First-principles data

interstitial H at the Σ5 (310)[001] symmetric tilt grain boundary in fcc Cu, one H atom per 0.20 nm² of boundary, pulled along its normal at 0 K with the lateral lattice held, 40-site bicrystal 3.6 Å across at its narrowest with boundaries 12 Å apart, strain counted from the clean bicrystal's length, tension positive / RPBE / normal stress σn (ε = 0%) -1.1 GPa / normal stress σn (ε = 3%) 3.2 GPa / normal stress σn (ε = 6%) 6.0 GPa / normal stress σn (ε = 9%) 8.8 GPa / normal stress σn (ε = 12%) 10.9 GPa / normal stress σn (ε = 13.5%) 11.2 GPa